With r2SCAN (on a learned potential's structures, which DFT didn't relax again where its forces were small, with any size correction from that potential's own relaxations), we obtain for Fe₅Sr₅O₁₄ (space group C2/m, monoclinic) (ion: O, by: vacancy, directions: 1) (remark: here with no correction for the supercell's size) a diffusion barrier of oxygen vacancies along the easiest route of 0.90 eV.
Calculations on the (001) ZrBa₄O₆ surface (space group I4/mmm, tetragonal) with the study of adsorption in HSE06 (starting from r2SCAN's structures) yield a F adsorption energy (HSE06) of 0.46 eV.
With r²SCAN, we obtain for TaYN₃ (space group P2₁/c, monoclinic) a magnetization M of 0.00 μB per atom.
Calculations on Nb2Si (space group Pnma) with r²SCAN yield a Wulff-averaged surface energy of 2.42 J m⁻², an area fraction of the dominant facet family in the Wulff shape of 29 %, a flatness of the minimum-surface-energy crystal shape of 1.036, an equilibrium crystal shape (ECS) elongation of 1.01, a sphericity of the equilibrium crystal shape of 0.95 and a ΔEf (5 nm particle) of -0.330 eV/atom.
With r2SCAN+rVV10, we obtain for SnPb₃Te₄ (space group Pm3̄m, cubic) a ρ_calc of 7.69 g cm⁻³, an energy above the convex hull of competing phases of 5 meV atom⁻¹ and an atomization energy per atom of 3.26 eV/atom.
Calculations on germanium(II) oxide (space group P4/nmm, tetragonal) with r2SCAN+rVV10 yield a theoretical Eg^dir of 2.23 eV.
With RPBE, we obtain for the (111) Cu₄₄Sr₇As₂₃ surface (space group Fm3̄m, cubic) an adsorption energy of atomic hydrogen at the GGA-RPBE level of 0.31 eV, an adsorption energy of atomic oxygen at the GGA-RPBE level of 0.26 eV and a difference in energy of adsorption (H minus O) at the GGA-RPBE level of 0.05 eV.
Calculations on the (101) Sc₅SbTe₅ surface (space group C2/m, monoclinic) with r²SCAN yield a vacuum work function of 3.82 eV.
Calculations on GdS₂H (space group P2₁/c, monoclinic) with r2SCAN+rVV10 yield a ρ_calc of 4.69 g cm⁻³, an energy above the convex hull of competing phases of 20 meV atom⁻¹ and an atomization energy per atom of 4.74 eV/atom.
With r²SCAN, we obtain for Pd₂CaSi₂ (space group I4/mmm, tetragonal) an average volume per atom of 17.4 Å^3/atom.
Calculations on the (221) HgPr₂Si₂ surface (space group P4/mbm, tetragonal) with r²SCAN yield a surface energy γ of 1.04 J m⁻².
With r2SCAN+rVV10, we obtain for the (112̄) face of rubidium tetracyanoplatinate(II) (space group P2₁/c, monoclinic) a surface energy γ of 0.22 J m⁻².
With r²SCAN, we obtain for the (101̄1) Ga₃Co₄Ge surface (space group R3, rhombohedral) a surface energy γ of 1.56 J m⁻².
With r²SCAN, we obtain for the (110) AlGa₇Ag₁₆B₈S₃₂ surface (space group I4̄, tetragonal) a surface energy γ of 0.38 J m⁻².
Calculations on AlTaHf₂C₂ (space group P6₃/mmc, hexagonal) with r²SCAN yield a shear modulus of 130 GPa and a modulus of elasticity of 315 GPa.
Calculations on the (001) surface of Pd5Al3 (space group I4/mmm) with r²SCAN yield a surface energy γ of 1.46 J m⁻².
Calculations on Rh₃Ge (space group I4/mcm, tetragonal) with r²SCAN yield a magnetization M of 0.00 μB per atom.
With r2SCAN+U, we obtain for CrMgNa₂F₇ weberite (remark: the magnetic order is undecided) a maximum local magnetic moment of 2.41 μ_B, a saturation magnetization of 0.26 T and an energetic preference for ferromagnetism over the lowest-lying alternative ordering of 0.0 meV per magnetic atom.
Calculations on BaMg2O3 (space group Immm) with a calculation of Ce³⁺'s light (r2SCAN+U ΔSCF and a learned potential's force constants) yield a spectral width of each of the two Ce³⁺ luminescence bands at T = 300 K of 183 meV.
Calculations on SnHgCu₂Te₂Se₂ (space group C2, monoclinic) with HSE06+D3 yield an average volume per atom of 26.2 Å^3/atom.
Calculations on Y₄N₃ (space group R3̄m, rhombohedral) with r2SCAN+D4 yield a formation energy from the elements of -1.72 eV/atom.
With r²SCAN, we obtain for the (001) HgCu₂GeSeS₃ surface (space group Cm, monoclinic) a surface energy γ of 0.35 J m⁻².
With r2SCAN+rVV10, we obtain for GdBiTe3 (space group R3m) a ρ_calc of 7.10 g cm⁻³, an energy above the convex hull of competing phases of 30 meV atom⁻¹ and an atomization energy per atom of 3.77 eV/atom.
Calculations on spinel magnesium orthogermanate with r2SCAN+rVV10 yield a single-particle level of the hole polaron measured from the VBM of 1.83 eV and a stabilisation energy of the self-trapped hole relative to the delocalised hole of 0.62 eV.